Calculated properties

The reaction [CHO2]* + Ru(EtCp)2 → EtCp* + [CHO2]Ru(EtCp) (Ru(EtCp)2 = bis(ethylcyclopentadienyl)ruthenium) at a full inhibitor layer of HCOOH (bound by HCOOH + OH* → CHO2* + H2O; 4.1 per nm²) on amorphous SiO2 with 4.1 OH per nm² (1.45 nm² cell) was studied in HSE06-D3(BJ)//r2SCAN+rVV10 (remark: not checked against measurements; from a constrained structure, not a true saddle; one patch of a glass that a learned potential made; the slab has a lower form), where its TS energy relative to separated reactants equals 2.80 eV and its energy barrier with respect to the adsorbed state equals 3.68 eV.
The reaction HfCp(NMe2)3 → C11H22HfN3* + H* (by C-H scission; HfCp(NMe2)3 = (cyclopentadienyl)tris(dimethylamido)hafnium) at a full inhibitor layer of butylamine (bound by BuNH2 → C4H10N* + ½ H2; 6.1 per nm²) on bare (110) face of tungsten (supercell area of 1.48 nm²) was studied in r2SCAN+rVV10 (remark: not checked against measurements; from a constrained structure, not a true saddle; the inhibitors move aside, over an unknown barrier), where its TS energy relative to separated reactants equals 7.13 eV, its energy barrier with respect to the adsorbed state equals 7.75 eV and its ETS(inhibited) − ETS(uninhibited), each at its best site equals 10.34 eV.
Within rev-vdW-DF2//r2SCAN+rVV10, the reaction Hf(NMe2)4 → C8H23HfN4* + H* (by C-H scission; Hf(NMe2)4 = tetrakis(dimethylamido)hafnium) at a full inhibitor layer of butylamine (bound by BuNH2 → C4H10N* + ½ H2; 6.1 per nm²) on bare (111) face of copper (supercell area of 1.48 nm²) (remark: not checked against measurements; a surface atom is drawn up, over an unknown barrier; from a constrained structure, not a true saddle) is found to have a TS energy relative to separated reactants of 4.04 eV and an energy barrier with respect to the adsorbed state of 4.45 eV.
The reaction [C4H10O3Si]H* + MoO2Cl2 → [C4H10O3Si]MoO2Cl* + HCl at a full inhibitor layer of butyltrihydroxysilane (bound by Si(nBu)(OH)3 + OH* → SiC4H11O3* + H2O; 3.6 per nm²), less one molecule per cell, on amorphous Al2O3 with 7.2 OH per nm² (1.11 nm² cell) was studied in rev-vdW-DF2//r2SCAN+rVV10 (remark: not checked against measurements; an unconfirmed saddle; one patch of a glass that a learned potential made; the reference layer relaxed to a lower form; the slab has a lower form), where its TS energy relative to separated reactants equals 0.25 eV and its energy barrier with respect to the adsorbed state equals 1.08 eV.
Within RPBE//r2SCAN+rVV10, the reaction RuCp2 → Ru(C5H5)* + C5H5* (RuCp2 = bis(cyclopentadienyl)ruthenium) on bare (110) face of molybdenum (supercell area of 1.12 nm²) (remark: r2SCAN+rVV10 missed its lab check on barriers; a higher saddle may lie on the way; crowded by its periodic images) is found to have a TS energy relative to separated reactants of -0.39 eV.
Within r2SCAN+rVV10, the reaction Si-O + HBr → Si-Br + H-O of one molecule with one Si-O bond in porous OSG (SiCOH) network of composition Si27C18O45H54 with three Si atoms for every two methyl groups (one bond selected for low ETS, r = 1.64 Å, θ(Si–O–Si) = 133°, nearest neighbors of attacked Si: 3 O and 1 C, of leaving O: 2 Si) (remark: barely checked against measurements; the glass is a bond-switching model; probably about 0.2 eV too low, to judge by coupled cluster on molecules) is found to have an energy of the transition state with respect to the separated reactants (free molecule and glass) of 0.86 eV and an E_act with respect to the molecule's most favorable state next to the bond of 1.27 eV.
Within optB88-vdW//r2SCAN+rVV10, the reaction [C4H9S]* + Ru(EtCp)2 → EtCp* + [C4H9S]Ru(EtCp) (Ru(EtCp)2 = bis(ethylcyclopentadienyl)ruthenium) at a full inhibitor layer of butanethiol (bound by BuSH → C4H9S* + ½ H2; 5.6 per nm²) on pristine TiN(100) (supercell area of 1.78 nm²) (remark: not checked against measurements; from a constrained structure, not a true saddle; the reference layer relaxed to a lower form) is found to have a TS energy relative to separated reactants of 7.19 eV.
The reaction O-H* + HfCp(NMe2)3 → O-Hf(C5H5)(NMe2)2* + HNMe2 (HfCp(NMe2)3 = (cyclopentadienyl)tris(dimethylamido)hafnium) at a full inhibitor layer of 2,2,6,6-tetramethyl-3,5-heptanedione (enol) (bound by Hthd + OH* → C11H19O2* + H2O; 1.7 per nm²), less one molecule per cell, on amorphous HfO2 surface with an OH density of 6.7 nm⁻² (supercell area of 1.19 nm²) was studied in optB88-vdW//r2SCAN+rVV10 (remark: not checked against measurements; one patch of a glass that a learned potential made), where its TS energy relative to separated reactants equals -1.12 eV, its energy barrier with respect to the adsorbed state equals 0.32 eV, its ETS(inhibited) − ETS(uninhibited), each at its best site equals 0.61 eV, its E(adsorbed products) − E(separated reactants) equals -1.90 eV and its E(separated products) − E(separated reactants) equals -1.61 eV.
Within optB88-vdW//r2SCAN+rVV10, the reaction N-H* + Ru(PhEt)(Et-chd) → N-Ru(Et-chd)(PhEt·H)* (Ru(PhEt)(Et-chd) = (1-ethyl-1,4-cyclohexadiene)(ethylbenzene)ruthenium) at a full inhibitor layer of acetylacetone (enol) (bound by Hacac + NH2* → C5H7O2* + NH3; 3.4 per nm²) on amorphous Si3N4 film surface with NH2 and NH site densities of 4.3 and 4.3 nm⁻², respectively (supercell area of 1.16 nm²) (remark: not checked against measurements; from a constrained structure, not a true saddle; its edge-sharing tetrahedra may be unusually reactive; one patch of a glass that a learned potential made; the slab has a lower form) is found to have a TS energy relative to separated reactants of 7.03 eV and an ETS(inhibited) − ETS(uninhibited), each at its best site of 6.31 eV.
The reaction Ta-O + NH3 → Ta-NH2 + H-O of one molecule with one Ta-O bond in non-crystalline Ta2O5 (scission of a representative 2.13 Å bond, with 6 O around the attacked tantalum and 3 Ta around the leaving oxygen, whose other bonds lie 98° and 147° from it) was studied in rev-vdW-DF2 on r2SCAN+rVV10 geometries (remark: barely checked against measurements; a learned potential made the glass; probably about 0.2 eV too low, to judge by coupled cluster on molecules; the search is unsure in glasses with a metal; the attacked bond doesn't fully break), where its energy of the transition state with respect to the separated reactants (free molecule and glass) equals 1.74 eV and its E_act with respect to the molecule's most favorable state next to the bond equals 1.38 eV.
Within optB88-vdW//r2SCAN+rVV10, the reaction [C4H9S]* + Ti(NMe2)4 → NMe2* + [C4H9S]Ti(NMe2)3 (Ti(NMe2)4 = tetrakis(dimethylamido)titanium) at a full inhibitor layer of butanethiol (bound by BuSH → C4H9S* + ½ H2; 5.7 per nm²) on bare (0001) face of ruthenium (supercell area of 1.57 nm²) (remark: not checked against measurements; a structure isn't fully relaxed; a surface atom is drawn up, over an unknown barrier; an inhibitor lifts off the surface, over an unknown barrier; from a constrained structure, not a true saddle; its electronic state is in doubt) is found to have a TS energy relative to separated reactants of 5.91 eV and an energy barrier with respect to the adsorbed state of 6.72 eV.
The reaction Mg-O + H2O → Mg-OH + H-O of one molecule with one Mg-O bond in non-crystalline CaMgSi2O6 (at one 1.91 Å bond picked as typical, with the attacked Mg bonded to 4 O, and the leaving O to 1 Si, 1 Mg and 1 Ca at angles of 98° and 142° to the bond) was studied in r2SCAN on r2SCAN+rVV10 geometries (remark: barely checked against measurements; a learned potential made the glass; other bonds change too; probably about 0.2 eV too low, to judge by coupled cluster on molecules; the search is unsure in glasses with a metal; the attacked bond doesn't fully break), where its energy of the transition state with respect to the separated reactants (free molecule and glass) equals 1.30 eV.
Within HSE06-D3(BJ)//r2SCAN+rVV10 with a ωB97M-V cluster correction, the etch step (*Ge)2(*SiF)GeF + F(g) → (*Ge)2GeF2 + *SiF• (F• breaking the Ge-Si dimer bond, from the Ge side) on Si0.5Ge0.5(100) (2×1) reconstruction with one F on each atom of the dimers (cell area 1.22 nm²) (remark: r2SCAN+rVV10 missed its lab check on barriers; a barrierless path may exist; its electronic state is in doubt; one random arrangement of the alloy; semilocal DFT tends to lower or remove radicals' barriers) is found to have a TS energy relative to separated reactants of -2.46 eV and a reverse barrier of 0.63 eV.
Within rev-vdW-DF2//r2SCAN+rVV10, the reaction O-H* + HfCl4 → O-HfCl3* + HCl at a full inhibitor layer of ethanol (bound by EtOH + OH* → C2H5O* + H2O; 4.5 per nm²), less one molecule per cell, on hydroxylated (-111) surface of monoclinic ZrO2, with 4.5 bridging OH groups per nm² (supercell area of 1.33 nm²) (remark: not checked against measurements; from a constrained structure, not a true saddle; the true top may be higher) is found to have a TS energy relative to separated reactants of -1.74 eV, an energy barrier with respect to the adsorbed state of 0.61 eV and an ETS(inhibited) − ETS(uninhibited), each at its best site of 0.21 eV.
Within ωB97M-V//r2SCAN+rVV10, the etch step *Al + *OH + HF(g) → *Al-F + H2O(g) (HF turning OH into H2O) on (0001) surface of AlN with three quarters of the topmost aluminum atoms capped by OH and the remainder by H2O (cell area 1.00 nm²) (remark: not checked against measurements; the polar slab has an unscreened field; the surface is metastable, as it has a lower form) is found to have a TS energy relative to separated reactants of -0.13 eV and a reverse reaction barrier with the products still adsorbed of 0.57 eV.
The reaction PH3(g) → PH2* + H* (dissociative adsorption; PH2 goes to the Ge atom and H to the P atom) at the two atoms of one dimer (bare Ge and bare P) on clean Ge(001)-(2×1) surface (surface supercell of 2.56 nm²) was studied in rev-vdW-DF2//r2SCAN+rVV10 (remark: r2SCAN+rVV10 missed its lab check on barriers), where its transition state energy with respect to the isolated reactants equals 0.06 eV and its reverse barrier equals 1.16 eV.